We ran optB86b-vdW on r2SCAN geometries on yttrium impurity atoms dissolved in tetragonal dititanium nitride in P42/mnm, No. 136 (rich limits from the elemental reference phases or the onset of spontaneous vacancy formation, neglecting secondary compound phases) (remark: the same calculation in r2SCAN missed its lab check) and found that its Ti-rich equilibrium activation enthalpy of diffusion via V_Ti, with its most stable site as the zero of energy is 5.91 eV and its activation energy for Ti-vacancy-mediated diffusion at equilibrium under N-rich conditions, referenced to the most stable site is 3.74 eV.
When dissolved Re in RuTi in Pm-3m (rich limits set by the pure elements or spontaneous vacancies, ignoring other compounds) is calculated with DFT (r2SCAN) (remark: this method missed its lab check; may not be converged with the cell's size; this route is in doubt), the activation energy for Ti-vacancy-mediated diffusion at equilibrium under Ru-rich conditions, referenced to the most stable site is 5.91 eV and the Ti-rich equilibrium activation enthalpy of diffusion via V_Ti, with its most stable site as the zero of energy is 11.00 eV.